DFT results

compound  space group  case  theory  remark  result
AuTlSb  Pna21, No. 33  after r2SCAN structural relaxation, unit cell with c < a < b  r2SCAN+SOC + Boltzmann transport with a constant mean free path  not checked against measurements; without dispersion, so weakly bound layers or chains may lie too far apart  transverse Lorentz-force magnetoresistance Δρ/ρ (mean over three axes, B × MFP = 100 T nm) 4.0 %; transverse Lorentz-force magnetoresistance Δρ/ρ (mean over three axes, B × MFP = 1000 T nm) 110 %; relative resistivity change from orbital motion in a longitudinal magnetic field, averaged over three axes at Bℓ = 100 T nm 1.1 %; relative resistivity change from orbital motion in a longitudinal magnetic field, averaged over three axes at Bℓ = 1000 T nm 9.6 %
TaN  Fm-3m, No. 225  O randomly substituted for N, 2.9 defects per 100 lattice sites, i.e. 6% of the N sublattice  r2SCAN on PBEsol geometries  the perfect host distorts too  DOS at E_F 0.32 states/(eV atom)
cherepanovite (RhAs)  -  relaxed using the r2SCAN functional, b the shortest axis and c the longest  r2SCAN+SOC  -  a-axis ρ₀λ figure of merit in the constant-mean-free-path approximation 29.7 ×10⁻¹⁶ Ω m²; (ρ₀λ)_b, constant mean free path 21.4 ×10⁻¹⁶ Ω m²; ρλ along the c axis at constant λ 16.7 ×10⁻¹⁶ Ω m²; resistivity scaling figure of merit ρλ (constant-λ approximation, from orientation-averaged σ) 21.4 ×10⁻¹⁶ Ω m²
methylated a-SiO2 representing SiOCH, with surface densities of 2.8 nm⁻² for Si-CH3 and 1.4 nm⁻² for OH  -  reaction O-H* + Ru(EtCp)2 → O-Ru(EtCp)* + EtCpH (Ru(EtCp)2 = bis(ethylcyclopentadienyl)ruthenium) at a full inhibitor layer of butylphosphonic acid (bound by BuPO3H2 + OH* → PC4H10O3* + H2O; 0.7 per nm²), at a gas pressure of 10 Pa, in a 1.45 nm² simulation cell  transition-state theory on rev-vdW-DF2//r2SCAN+rVV10  not checked against measurements; one patch of a glass that a learned potential made; the slab may have a lower form; with estimated vibrations  lg(r_net / s⁻¹) per site, competing pathways excluded, T = 150 °C -23.7; lg(r_net / s⁻¹) per site, competing pathways excluded, T = 250 °C -18.4; lg(r_net / s⁻¹) per site, competing pathways excluded, T = 350 °C -15.1
a-HfO2 surface covered with fluorine at 6.7 atoms/nm²  -  reaction F* + RuO4 → RuO4F* (bound by one of its O in the place of that F), supercell area of 1.19 nm²  optB88-vdW//r2SCAN+rVV10  not checked against measurements; one patch of a glass that a learned potential made; the slab has a lower form  reaction energy before product desorption, relative to the separated reactants 0.47 eV
the gas-phase reaction Hf(OMe)4 → HfH(OMe)3 + HCHO  -  -  PBE0-D3(BJ)  -  imaginary frequency of the transition state (absolute value) 200 cm-1; transition-state C-H bond length (bond being broken) 2.475 angstrom; transition-state Hf-O bond length (bond being broken) 2.622 angstrom; internuclear distance of the partially formed Hf-H bond in the activated complex 1.883 angstrom
single Cl-for-O substitution in an amorphous oxide with cation composition In:Ga:Zn = 3:2:1  -  O site, original bond lengths 1.84 Å (Ga), 2.08 Å (In), 2.11 Å (In), Fermi energy at the CBM, relative to ½Cl2 and ½O2  HSE06 (relaxed in HSE06)  a learned potential made the glass; not checked against measurements; one site in one model  E_form, charge state +1 1.84 eV
a-InGaZnO4 at a low density of 4.75 g/cm³  -  O atom (bonded to 1 Ga and 2 Zn at 1.83 to 2.04 Å), sample 7, generated by quenching, no defect introduced  LAK on r2SCAN geometries  such values missed their lab check; a learned potential made the glass  ¹⁷O C_Q 4.22 MHz
hydroxylated rutile SnO2(110), with 4.7 terminal OH and 4.7 bridging OH per nm², after replacing 0.8 OH per nm² by F  -  reaction OH(surface) + HF(g) → F(surface) + H2O(g), 1.29 nm² cell  r2SCAN+rVV10  not checked against measurements; sensitive to the slab's thickness  cumulative average reaction energy up to this coverage, starting from zero -0.23 eV
HNMe2 adsorbed on bare Si(100), with buckled dimers (p(2×2))  -  adsorbed without dissociation, 0.85/nm²  r2SCAN+rVV10  this method missed its lab check  adsorption energy, defined as E(adsorbate/surface) − E(surface) − E(free adsorbate) -2.02 eV
dissociative (e,2e) reaction of gas-phase BaH leading to H⁺ and atomic Ba  -  -  PBE0-D3(BJ)//ωB97X-D3(BJ)  not checked against measurements  thermochemical threshold at 0 K 15.77 eV
gas-phase ion-pair formation e⁻ + styrene → Ph⁻ + C2H3⁺ + e⁻  -  -  B2GP-PLYP-D3(BJ)//ωB97X-D3(BJ)  not checked against measurements  thermochemical threshold at 0 K 12.47 eV
SiH3SiH adsorbed on Si-terminated MnP-type RhSi(011) (axes b < a < c)  -  -  optB88-vdW//rev-vdW-DF2  the same calculation in rev-vdW-DF2 missed its lab check; some starts fell apart, so it may be short-lived  formation energy w.r.t. SiH4(g) + H2(g) -1.15 eV
amorphous Al2O3 with 7.2×10¹⁴ F atoms/cm²  -  reaction Al* + F* + HI(g) → AlI* + HF(g) at a top Al atom (originally bonded to 2 O and 2 F), cell area 1.11 nm²  r2SCAN+rVV10  not checked against measurements; one patch of a glass that a learned potential made; the surface is metastable, as it has a lower form  reaction energy for uptake of the ligand 0.37 eV
gas-phase reaction MoPhCl5 → MoCl5 + Ph  -  -  a collision-limit estimate on r2SCAN-D4//PBE0-D3(BJ)  not checked against measurements  upper-limit estimate of log10(k_∞ / s⁻¹) at T = 200 °C 9.9; upper-limit estimate of log10(k_∞ / s⁻¹) at T = 300 °C 11.5; upper-limit estimate of log10(k_∞ / s⁻¹) at T = 400 °C 12.6
tetragonal ZrO2  -  zirconium-site lanthanum, μ_i = μ_i(pure element) for every species  rev-vdW-DF2 with HSE06 band edges  not checked against measurements  formation energy with the Fermi level at midgap 1.47 eV; favoured charge state with the Fermi energy at the middle of the band gap -1 e